Computed values

According to PBEsol, dichromium phosphide (No. 62) has a net spin moment of 0.00 μB/atom. According to HSE06 fit to orders, CuMn2O3 (copper manganese oxide) (No. 8) (transition: Néel) has a Curie–Weiss temperature ΘCW from a spin-model fit to HSE06 energies of magnetic orders of -686 K. At the r2SCAN+DMFT at 600 K with a fixed double counting, paramagnetic level, NiCoSe4 (nickel cobalt selenide) (No. 14) (double counting: fixed, bands: r2scan, kelvin: 600) shows a computed paramagnetic-phase band gap from dynamical mean-field theory of 0.0 eV, a DMFT long-time local moment along one axis in the paramagnetic state, maximum over sites of 0.53 Bohr magnetons and a largest equal-time local moment along one axis in DMFT of 1.44 Bohr magnetons. At the r2SCAN level, Zn3InN3 (zinc indium nitride) (No. 115) shows a net spin moment of 0.00 μB/atom. At the r2SCAN+rVV10 level, La2Mg2Te5 (lanthanum magnesium telluride) (No. 62) shows a computed smallest direct band-gap energy Eg,dir of 1.11 eV. According to r2SCAN, a Cu6GeWS8(210) slab (No. 216) has a surface energy per unit area of 0.53 J/m2. At the r2SCAN level, Ti9PbSi2C6 (No. 193) shows a G of 127.6 GPa and an elastic modulus (E) of 310 GPa. At the r2SCAN level, the (10-11) surface of U2Os3Si (uranium osmium silicide) (No. 194) shows a surface energy per unit area of 1.97 J/m2. According to HSE06, Ba2RhO5 (barium rhodium oxide) (No. 62) has a computed smallest direct band-gap energy Eg,dir of 1.63 eV. According to r2SCAN, Mo4Ir5Ge (P21/m) has an E_f of -0.26 eV/atom. According to r2SCAN, Ba4Mn3O10 (barium manganese oxide) (No. 64) has a net spin moment of 0.00 μB/atom. At the r2SCAN+U level, Cu2MnTiO6 (copper manganese titanium oxide) (No. 73) shows an E_f of -1.83 eV/atom. At the r2SCAN level, LaB3C3 (No. 223) shows a density ρ of 5.81 g cm⁻³, an energy relative to competing phases of 309 meV atom⁻¹ and a cohesive energy Ec of 6.59 eV/atom. According to r2SCAN, Sc4ZrN2 (scandium zirconium nitride) (No. 160) (remark: the magnetic order is undecided) has a site magnetic moment (max.) of 0.42 Bohr magnetons, a magnetization of 0.00 T, an unsigned degree of spin polarisation at EF of 0.00 % and an energetic preference for ferromagnetism over the lowest-lying alternative ordering of -6 meV per magnetic atom. At the r2SCAN level, Sc4Mg3Ag3 (P63/mmc) shows a computed bandgap of 0.00 eV. At the r2SCAN level, Sr2Zn2SiN4 (No. 14) shows a volume of 13.9 Å³/atom. At the r2SCAN level, BaLaSbO5 (P21) shows an E_f of -2.75 eV/atom. At the r2SCAN level, FeSi3 (iron silicide) (No. 15) shows a density ρ of 4.08 g cm⁻³, an energy relative to competing phases of 91 meV atom⁻¹, a cohesive energy Ec of 4.79 eV/atom and a DOS(EF) of 0.26 per eV per atom. At the r2SCAN level, AgInS2 (Pna21) shows a net spin moment of 0.00 μB/atom. According to r2SCAN+rVV10, lithium indium selenide (No. 26) has a net spin moment of 0.00 μB/atom. According to r2SCAN, ordered Sn0.8Ge0.2 (No. 74) has a density ρ of 5.56 g cm⁻³, an energy relative to competing phases of 36 meV atom⁻¹, a cohesive energy Ec of 3.35 eV/atom and a DOS(EF) of 0.04 per eV per atom. At the r2SCAN level, Sr3AuPO2 (No. 57) shows an E_f of -2.07 eV/atom. At the r2SCAN+DMFT at 600 K with U = 6.5 eV, paramagnetic level, CaTi2O4 (calcium titanium oxide) (No. 63) (u: 6.5, double counting: following, bands: r2scan, kelvin: 600) shows a DMFT long-time local moment along one axis in the paramagnetic state, maximum over sites of 0.93 Bohr magnetons and a largest equal-time local moment along one axis in DMFT of 1.29 Bohr magnetons. At the r2SCAN level, RbSc3In3(NO2)F20 (No. 2) shows a volume of 15.4 Å³/atom. At the optB86b-vdW level, LaInS2 (I41/amd) shows an E_f of -1.45 eV/atom. At the r2SCAN level, the (211) surface of K5Ag8TbF32 (potassium silver terbium fluoride) (No. 89) (remark: perhaps lowered by a distortion) shows a surface energy per unit area of 0.33 J/m2. According to r2SCAN+U, copper stannate (No. 2) has a K0 of 128 GPa. According to r2SCAN, the La-Ag-Zn compound LaAg3Zn5 (No. 62) (ISPIN = 1) has an E_f of -0.17 eV/atom. At the HSE06, on r2SCAN's cells level, Rb2K4CdP2Te (No. 123) shows a rate of change of the HSE06 band gap with pressure of 138 meV per GPa and a derivative of the HSE06 energy gap with respect to ln V of -2.29 eV. According to r2SCAN, BaAgZnO3 (P21/c) has a computed bandgap of 1.42 eV. According to PBE0, Sr5Ca2Hf7(BO3)14 (No. 148) has an E_f of -3.09 eV/atom. According to r2SCAN+U, chromium vanadate-III has a largest altermagnetic band splitting of 0.11 eV, a mean altermagnetic band splitting of 0.021 eV and an energy by which the lowest altermagnetic ordering is favored over its best non-AM competitor of 2.2 meV per magnetic atom.